r2SCAN+D4 run on Cd4S3Se in #25, neutral point defect Vac_Se, 32-atom cell, from the pure elements (remark: doubtful: it includes the strain energy of another functional's geometry) finished: formation energy = 3.15 eV
r2SCAN run on hcp yttrium in #194, (11-20)-oriented surface, 7.2 Å film finished: work function = 2.98 eV [lab value: Y (hcp, P63/mmc): work function = 3.1 eV (polycrystal)]